Calculations on the reaction O2* → 2 O* on Ru(10-15) precovered with 8.9 O per nm² (1.35 nm² cell) with RPBE//rev-vdW-DF2 (remark: the layer rearranges into a higher form than its reference, and a lower one may exist; the search may have missed a lower arrangement of the layer) yield a reverse activation barrier from the separately adsorbed products of 2.46 eV. With rev-vdW-DF2, we obtain for the reaction SiH4* + Cl* → SiH3* + HCl* on Si-terminated IrSi(011) (axes b < a < c) precovered with 8.9 Cl per nm² (1.57 nm² cell) (remark: this method missed its lab check on clean surfaces' barriers; DFT didn't follow the whole path) a reverse activation barrier from the separately adsorbed products of 1.44 eV and an energy of the transition state less that on the clean surface, both relative to the gas of 0.39 eV. With RPBE//rev-vdW-DF2, we obtain for SiH4* → SiH3* + H* on Mo(321) precovered with 6.3 I/nm² (1.11 nm² cell) a reverse activation barrier from the separately adsorbed products of 0.97 eV and an energy of the transition state relative to the gas-phase reactant of -0.20 eV. With r²SCAN+rVV10//rev-vdW-DF2, we obtain for Si3H8(ads) → SiH3SiHSiH3(ads) + H(ads) on Mo3Si(110) (Si termination, Br precoverage 7.4 nm⁻²) (1.35 nm² cell) (remark: the same calculation in rev-vdW-DF2 missed its lab check on clean surfaces' barriers; the layer rearranges into a higher form than its reference, and a lower one may exist; the saddle has no imaginary mode on a rigid slab) a reverse activation barrier from the separately adsorbed products of 0.44 eV.